Task: estimate the DFT (r2SCAN) result for yttrium on the hafnium site complexed with a missing oxygen atom in ferroelectric orthorhombic hafnium dioxide (in its lowest form at each charge) (remark: not checked against measurements).
Answer: Ω_rel at q = 0 4.3 Å3

Q: What does DFT (r2SCAN) give for interstitial carbon in α-aluminium oxide (in its lowest form at each charge) (remark: not checked against measurements)?
A: The Ω_rel at q = 0 is 11.9 Å3, the dE_f/dε for biaxial strain in the (001) plane, tension positive, q = 0 is -352 meV/%, the strain derivative of the defect formation energy for uniaxial stress along [100] (tensile strain positive), charge state 0, minimum over defect orientations is -169 meV/% and the maximum ∂E_form/∂ε over orientations, uniaxial tension along [100] with lateral relaxation, charge state 0 is -52 meV/%.